Relaxed structures from a DFT study of CHCH(CH)O adsorbed on Ir(100)

They can include metastable forms and reference structures, such as a clean host or a free molecule. Learned potentials proposed many of the starting structures, and made any amorphous part.

A slab (C3H3Ir80O), relaxed in rev-vdW-DF2 with the first 48 atoms held:
87
Lattice="10.9144 0 0 0 10.9144 0 0 0 25" pbc="T T F"
Ir 0 0 6
Ir 2.729 0 6
Ir 5.457 0 6
Ir 8.186 0 6
Ir 0 2.729 6
Ir 2.729 2.729 6
Ir 5.457 2.729 6
Ir 8.186 2.729 6
Ir 0 5.457 6
Ir 2.729 5.457 6
Ir 5.457 5.457 6
Ir 8.186 5.457 6
Ir 0 8.186 6
Ir 2.729 8.186 6
Ir 5.457 8.186 6
Ir 8.186 8.186 6
Ir 1.364 1.364 7.929
Ir 4.093 1.364 7.929
Ir 6.822 1.364 7.929
Ir 9.55 1.364 7.929
Ir 1.364 4.093 7.929
Ir 4.093 4.093 7.929
Ir 6.822 4.093 7.929
Ir 9.55 4.093 7.929
Ir 1.364 6.822 7.929
Ir 4.093 6.822 7.929
Ir 6.822 6.822 7.929
Ir 9.55 6.822 7.929
Ir 1.364 9.55 7.929
Ir 4.093 9.55 7.929
Ir 6.822 9.55 7.929
Ir 9.55 9.55 7.929
Ir 0 0 9.859
Ir 2.729 0 9.859
Ir 5.457 0 9.859
Ir 8.186 0 9.859
Ir 0 2.729 9.859
Ir 2.729 2.729 9.859
Ir 5.457 2.729 9.859
Ir 8.186 2.729 9.859
Ir 0 5.457 9.859
Ir 2.729 5.457 9.859
Ir 5.457 5.457 9.859
Ir 8.186 5.457 9.859
Ir 0 8.186 9.859
Ir 2.729 8.186 9.859
Ir 5.457 8.186 9.859
Ir 8.186 8.186 9.859
Ir 1.378 1.378 11.829
Ir 4.094 1.356 11.815
Ir 6.83 1.356 11.802
Ir 9.557 1.363 11.815
Ir 1.357 4.094 11.816
Ir 4.083 4.083 11.829
Ir 9.543 4.085 11.816
Ir 1.356 6.83 11.803
Ir 6.806 6.806 11.838
Ir 9.539 6.83 11.801
Ir 4.085 9.542 11.816
Ir 6.83 9.539 11.801
Ir 1.363 9.557 11.815
Ir 9.555 9.555 11.812
Ir 6.8 4.104 11.851
Ir 4.104 6.8 11.852
Ir 0.005 0.005 13.637
Ir 2.728 -0.001 13.64
Ir -0.001 2.728 13.64
Ir 8.184 2.719 13.633
Ir 8.208 5.458 13.639
Ir 10.888 5.47 13.62
Ir 2.719 8.184 13.633
Ir 5.458 8.208 13.639
Ir 8.187 8.187 13.633
Ir 10.912 8.19 13.633
Ir 5.47 10.887 13.62
Ir 8.19 10.912 13.633
Ir 5.481 2.661 13.674
Ir 2.662 5.481 13.675
Ir 5.462 5.462 13.745
Ir 2.725 2.726 13.862
C 4.331 2.762 15.318
C 2.765 4.331 15.319
O 5.109 5.107 15.641
H 4.275 1.913 16.011
C 4.145 4.143 15.961
H 1.916 4.275 16.015
H 4.101 4.096 17.064

A slab (C3H3Ir80O), relaxed in rev-vdW-DF2 with the first 48 atoms held:
87
Lattice="10.9144 0 0 0 10.9144 0 0 0 25" pbc="T T F"
Ir 0 0 6
Ir 2.729 0 6
Ir 5.457 0 6
Ir 8.186 0 6
Ir 0 2.729 6
Ir 2.729 2.729 6
Ir 5.457 2.729 6
Ir 8.186 2.729 6
Ir 0 5.457 6
Ir 2.729 5.457 6
Ir 5.457 5.457 6
Ir 8.186 5.457 6
Ir 0 8.186 6
Ir 2.729 8.186 6
Ir 5.457 8.186 6
Ir 8.186 8.186 6
Ir 1.364 1.364 7.929
Ir 4.093 1.364 7.929
Ir 6.822 1.364 7.929
Ir 9.55 1.364 7.929
Ir 1.364 4.093 7.929
Ir 4.093 4.093 7.929
Ir 6.822 4.093 7.929
Ir 9.55 4.093 7.929
Ir 1.364 6.822 7.929
Ir 4.093 6.822 7.929
Ir 6.822 6.822 7.929
Ir 9.55 6.822 7.929
Ir 1.364 9.55 7.929
Ir 4.093 9.55 7.929
Ir 6.822 9.55 7.929
Ir 9.55 9.55 7.929
Ir 0 0 9.859
Ir 2.729 0 9.859
Ir 5.457 0 9.859
Ir 8.186 0 9.859
Ir 0 2.729 9.859
Ir 2.729 2.729 9.859
Ir 5.457 2.729 9.859
Ir 8.186 2.729 9.859
Ir 0 5.457 9.859
Ir 2.729 5.457 9.859
Ir 5.457 5.457 9.859
Ir 8.186 5.457 9.859
Ir 0 8.186 9.859
Ir 2.729 8.186 9.859
Ir 5.457 8.186 9.859
Ir 8.186 8.186 9.859
Ir 1.362 1.368 11.838
Ir 4.094 1.371 11.815
Ir 6.822 1.359 11.824
Ir 9.554 1.376 11.839
Ir 1.355 4.087 11.826
Ir 4.094 4.098 11.81
Ir 6.832 4.088 11.813
Ir 9.558 4.092 11.842
Ir 1.372 6.826 11.8
Ir 4.093 6.82 11.81
Ir 6.821 6.829 11.808
Ir 9.543 6.83 11.811
Ir 4.09 9.545 11.796
Ir 1.357 9.568 11.814
Ir 6.819 9.553 11.805
Ir 9.553 9.568 11.819
Ir 2.741 2.736 13.631
Ir 5.455 2.735 13.631
Ir 0.012 5.511 13.622
Ir 2.738 5.465 13.634
Ir 5.456 5.462 13.632
Ir 8.164 5.494 13.625
Ir 0.006 8.176 13.623
Ir 2.732 8.189 13.629
Ir 5.455 8.191 13.629
Ir 8.176 8.202 13.631
Ir 2.751 10.906 13.63
Ir 5.44 10.906 13.627
Ir 0.009 10.798 13.71
Ir 8.174 10.897 13.703
Ir 8.124 2.801 13.834
Ir 0.057 2.869 13.833
O 10.864 1.272 15.219
C 8.339 1.217 15.289
C 9.545 3.136 15.316
C 9.638 1.733 15.877
H 7.523 1.188 16.025
H 9.495 4.013 15.97
H 9.764 1.57 16.961

A slab (C3H3Ir80O), relaxed in rev-vdW-DF2 with the first 48 atoms held:
87
Lattice="10.9144 0 0 0 10.9144 0 0 0 25" pbc="T T F"
Ir 0 0 6
Ir 2.729 0 6
Ir 5.457 0 6
Ir 8.186 0 6
Ir 0 2.729 6
Ir 2.729 2.729 6
Ir 5.457 2.729 6
Ir 8.186 2.729 6
Ir 0 5.457 6
Ir 2.729 5.457 6
Ir 5.457 5.457 6
Ir 8.186 5.457 6
Ir 0 8.186 6
Ir 2.729 8.186 6
Ir 5.457 8.186 6
Ir 8.186 8.186 6
Ir 1.364 1.364 7.929
Ir 4.093 1.364 7.929
Ir 6.822 1.364 7.929
Ir 9.55 1.364 7.929
Ir 1.364 4.093 7.929
Ir 4.093 4.093 7.929
Ir 6.822 4.093 7.929
Ir 9.55 4.093 7.929
Ir 1.364 6.822 7.929
Ir 4.093 6.822 7.929
Ir 6.822 6.822 7.929
Ir 9.55 6.822 7.929
Ir 1.364 9.55 7.929
Ir 4.093 9.55 7.929
Ir 6.822 9.55 7.929
Ir 9.55 9.55 7.929
Ir 0 0 9.859
Ir 2.729 0 9.859
Ir 5.457 0 9.859
Ir 8.186 0 9.859
Ir 0 2.729 9.859
Ir 2.729 2.729 9.859
Ir 5.457 2.729 9.859
Ir 8.186 2.729 9.859
Ir 0 5.457 9.859
Ir 2.729 5.457 9.859
Ir 5.457 5.457 9.859
Ir 8.186 5.457 9.859
Ir 0 8.186 9.859
Ir 2.729 8.186 9.859
Ir 5.457 8.186 9.859
Ir 8.186 8.186 9.859
Ir 1.368 1.364 11.796
Ir 4.095 1.364 11.81
Ir 6.813 1.364 11.806
Ir 9.549 1.364 11.812
Ir 1.359 4.09 11.803
Ir 4.088 4.09 11.807
Ir 6.821 4.101 11.815
Ir 9.537 4.105 11.844
Ir 1.358 6.822 11.818
Ir 4.088 6.821 11.819
Ir 6.827 6.822 11.846
Ir 9.547 6.821 11.833
Ir 6.821 9.542 11.815
Ir 9.537 9.538 11.844
Ir 1.359 9.552 11.803
Ir 4.088 9.553 11.807
Ir 0.017 0.021 13.627
Ir 2.724 0.002 13.628
Ir 5.45 0.004 13.633
Ir 8.175 0.025 13.627
Ir 0.017 2.707 13.627
Ir 2.724 2.727 13.628
Ir 5.45 2.725 13.633
Ir 8.175 2.703 13.627
Ir 5.43 5.442 13.627
Ir 2.717 5.45 13.629
Ir 2.717 8.193 13.628
Ir 5.43 8.201 13.627
Ir 0.035 5.45 13.704
Ir 0.035 8.193 13.704
Ir 8.147 5.332 13.842
Ir 8.147 8.311 13.842
C 9.692 5.516 15.288
O 7.788 6.821 15.272
C 9.692 8.127 15.287
C 9.17 6.822 15.859
H 9.773 4.691 16.007
H 9.773 8.953 16.007
H 9.077 6.822 16.959
